* IrAs₃(110) (Im3̄) on a BaSnO₃(110) (Pm3̄m) substrate, fit 2: r2SCAN+rVV10 with HSE06 band edges valence band lineup (IrAs₃ measured from BaSnO₃) 3.41 eV, conduction band lineup (IrAs₃ measured from BaSnO₃) 1.55 eV
* I-42d AgGaTe2(110) on P42/mnm TiO2(100): r2SCAN+rVV10 with HSE06 band edges valence band lineup (AgGaTe₂ measured from TiO₂) 2.94 eV, conduction band lineup (AgGaTe₂ measured from TiO₂) 0.626 eV
* MgI₂(0001) (P3̄m1) on a Rb₂SnCl₆(111) (Fm3̄m) substrate: r2SCAN+rVV10 with HSE06 band edges valence band lineup (MgI₂ measured from Rb₂SnCl₆) 1.28 eV, conduction band lineup (MgI₂ measured from Rb₂SnCl₆) 1.64 eV
* Al₂O₃(112̄3) (R3̄c) on a NdN(100) (Fm3̄m) substrate: r2SCAN+rVV10 with HSE06 band edges (remark: 4f levels left out) valence band lineup (Al₂O₃ measured from NdN) -3.33 eV, conduction band lineup (Al₂O₃ measured from NdN) 4.37 eV